Simulation summary

When an Al atom (bonded to 5 O at 1.84 to 1.94 Å and 1 N at 2.11 Å; 2.0 Å into the amorphous Al2O3 from the electrode's outer plane) in a stack of amorphous Al2O3 sandwiched between TiN(001) electrodes with 5.2 additional O atoms/nm² is calculated with PBEsol ΔSCF on r2SCAN geometries (remark: atoms' shifts narrowly missed their lab check; one small model of the interface; the stack has a lower, rebuilt form; the oxide's binding energies are probably too high), the Al 2p core-level binding energy referenced to EF and calibrated against one experimental peak is 74.32 eV.
We ran LAK ΔSCF on r2SCAN geometries on an Al atom (bonded to 1 O at 1.85 Å and 7 Ti at 2.85 to 3.22 Å; in the electrode's outer plane) in a stack of Ti3AlC(001)/amorphous HfO2/Ti3AlC(001) (remark: atoms' shifts narrowly missed their lab check; one small model of the interface; the stack's own moments are left out) and found that its Al 2p core-level binding energy referenced to EF and calibrated against one experimental peak is 72.89 eV.